Simulation summary

HgBeSe2 (space group I-42d); r²SCAN; compliances at 0 K (S11 + S12) 11.9 1/TPa; compliances at 0 K (S13) -7.35 1/TPa; compliances at 0 K (S33) 21.7 1/TPa
Sr6CaHf(BO3)6 (space group R-3); r²SCAN; compliances at 0 K (S11 + S12) 8.41 1/TPa; compliances at 0 K (S13) -2.24 1/TPa; compliances at 0 K (S33) 7.96 1/TPa
Li4TaNb3O12 (space group R3); r²SCAN; compliances at 0 K (S11 + S12) 4.47 1/TPa; compliances at 0 K (S13) -1.25 1/TPa; compliances at 0 K (S33) 4.80 1/TPa
SrBi2O6 (space group P-31m); r²SCAN; compliances at 0 K (S11 + S12) 4.62 1/TPa; compliances at 0 K (S13) -2.66 1/TPa; compliances at 0 K (S33) 15.4 1/TPa
α-PbO2 (space group Pbcn); r²SCAN; compliances at 0 K (S11) 11.0 1/TPa; compliances at 0 K (S22) 10.6 1/TPa; compliances at 0 K (S33) 8.00 1/TPa; compliances at 0 K (S12) -5.57 1/TPa; compliances at 0 K (S13) -4.48 1/TPa; compliances at 0 K (S23) -0.56 1/TPa
ordered TiGe0.5Si1.5 (space group C2221); r²SCAN; compliances at 0 K (S11) 3.56 1/TPa; compliances at 0 K (S22) 3.39 1/TPa; compliances at 0 K (S33) 2.80 1/TPa; compliances at 0 K (S12) -0.16 1/TPa; compliances at 0 K (S13) -0.79 1/TPa; compliances at 0 K (S23) -0.22 1/TPa
γ-InSe (space group R3m); r2SCAN+rVV10; compliances at 0 K (S11 + S12) 11.8 1/TPa; compliances at 0 K (S13) -4.62 1/TPa; compliances at 0 K (S33) 35.5 1/TPa
LaCrOS2 (space group Pnma); r²SCAN; compliances at 0 K (S11) 5.97 1/TPa; compliances at 0 K (S22) 6.34 1/TPa; compliances at 0 K (S33) 7.96 1/TPa; compliances at 0 K (S12) -1.15 1/TPa; compliances at 0 K (S13) -1.84 1/TPa; compliances at 0 K (S23) -1.87 1/TPa
VS (space group P63/mmc); r²SCAN; compliances at 0 K (S11 + S12) 6.83 1/TPa; compliances at 0 K (S13) -2.58 1/TPa; compliances at 0 K (S33) 7.33 1/TPa
alpha-quartz-type GaAsO4; r²SCAN; compliances at 0 K (S11 + S12) 15.4 1/TPa; compliances at 0 K (S13) -3.75 1/TPa; compliances at 0 K (S33) 12.2 1/TPa
BaMgF4 (space group Cmc21); r²SCAN; compliances at 0 K (S11) 11.2 1/TPa; compliances at 0 K (S22) 14.6 1/TPa; compliances at 0 K (S33) 15.2 1/TPa; compliances at 0 K (S12) -2.54 1/TPa; compliances at 0 K (S13) -6.69 1/TPa; compliances at 0 K (S23) -2.37 1/TPa
15R-SiC (space group R3m); r²SCAN; compliances at 0 K (S11 + S12) 1.64 1/TPa; compliances at 0 K (S13) -0.14 1/TPa; compliances at 0 K (S33) 1.80 1/TPa
La3V2N6 (space group I4/mmm); r²SCAN; compliances at 0 K (S11 + S12) 2.82 1/TPa; compliances at 0 K (S13) -0.87 1/TPa; compliances at 0 K (S33) 4.14 1/TPa
BaAl4Sb2O12 (space group I4/m); r²SCAN; compliances at 0 K (S11 + S12) 3.21 1/TPa; compliances at 0 K (S13) -0.77 1/TPa; compliances at 0 K (S33) 3.01 1/TPa
Ba2Nb5O9 (space group P4/mmm); r²SCAN; compliances at 0 K (S11 + S12) 2.32 1/TPa; compliances at 0 K (S13) -0.76 1/TPa; compliances at 0 K (S33) 3.75 1/TPa
Mn5SiB2 (space group I4/mcm); r²SCAN; compliances at 0 K (S11 + S12) 2.91 1/TPa; compliances at 0 K (S13) -1.07 1/TPa; compliances at 0 K (S33) 5.21 1/TPa